Calculated properties

At the DFT (r2SCAN) level, Sn5GeSi3C (Cm) shows a shortest distance from C to its first shell of neighbours of 2.219 Å and a longest distance from C to its first shell of neighbours of 2.371 Å.
According to DFT (r2SCAN), Zr3Ti6CN2 (C2/m) has a shortest distance from C to its first shell of neighbours of 2.077 Å and a longest distance from C to its first shell of neighbours of 2.351 Å.